Formula; System; Method; Remark; Hf 4f7/2 chemical shift referenced to the substrate's own Hf 4f7/2 line [eV]; Initial-state contribution to the substrate-referenced hafnium 4f7/2 binding-energy shift [eV]; Final-state (screening) contribution to the Hf 4f7/2 binding energy shift from the substrate line [eV]
OH-terminated amorphous HfO2 (6.7 OH nm⁻²); "surface Hf atom (bonded to 6 O, and to F of the adsorbate; 3.3 Å below the adsorbate-free surface's top heavy atom) beside intact adsorbed CH2F2, surface coverage 0.84 nm⁻²"; r2SCAN ΔSCF on r2SCAN+rVV10 geometries; "its lab check passed, but had no case like this; one small patch, and a learned potential made the glass; less sure for a transition metal in a compound"; 0.34; 0.22; 0.12